Simulation summary

We ran LDA on a bilayer of H-MoSeTe (Se-Mo-Te from the bottom) midway between AbA BaB and AbA CbC stacking (sites lettered from the bottom, anions in capitals) (remark: not checked against measurements) and found that its relative stacking energy (AbA BaB set to zero) is 40.69 meV per unit cell, its spacing of the atomic planes bounding the van der Waals gap is 3.360 Å and its electrostatic potential of the top vacuum region relative to the bottom one is 1239.4 mV.
We ran r2SCAN+rVV10 on an antiparallel bilayer of H-WTe2 in AbA CbC stacking (sites lettered from the bottom, anions in capitals) (remark: not checked against measurements) and found that its relative stacking energy (AbA BaB set to zero) is 40.36 meV per unit cell.